Simulation summary

BaCaZnBi2 in Cmc21, +1% biaxial strain in the (001) plane | PET-OMAD-S+D3(BJ) (machine-learned potential) (remark: without LO-TO splitting) | highest phonon wavenumber at q = 0 (without LO–TO splitting) 229 cm-1
Ti<sub>3</sub>Mo<sub>2</sub>Ge<sub>3</sub>C<sub>8</sub> in P3m1 | PET-OMAD-S (machine-learned potential) (remark: without LO-TO splitting) | highest phonon wavenumber at q = 0 (without LO–TO splitting) 704 cm-1
NaNCO in R-3, at 4 GPa | PBEsol (remark: without LO-TO splitting) | highest phonon wavenumber at q = 0 (without LO–TO splitting) 2186 cm-1
Ta<sub>3</sub>VN<sub>2</sub> in P3m1 | PET-OMat-S (machine-learned potential) (remark: without LO-TO splitting) | highest phonon wavenumber at q = 0 (without LO–TO splitting) 565 cm-1